DFT results

Compound, System, Method, Remark, Result
interstitial O in amorphous In-Zn oxide (In:Zn = 5:1), "at a site where it rests at charge 0 as a peroxide ion, with O bonded to In at 2.13 Å, In at 2.21 Å, and O bonded to In at 2.14 Å, In at 2.33 Å, In at 2.63 Å", HISS, "a learned potential made the glass; not checked against measurements, and a related check on crystals missed; a single hole may be bound too weakly; one site in one model", charge-state transition level (0/-) under the CBM 0.37 eV; charge-state transition level (-/2-) under the CBM 1.45 eV; acceptor ionization energy (0/-) 2.27 eV; charge-state transition level (-/2-) referenced to the VBM 1.18 eV
bare TiN(100), "reaction MoO2Br2 → MoO2Br* + Br*, 1.16 nm² cell", r2SCAN+rVV10, not checked against measurements, "reaction energy with the products still adsorbed, referenced to the separated reactants -4.33 eV"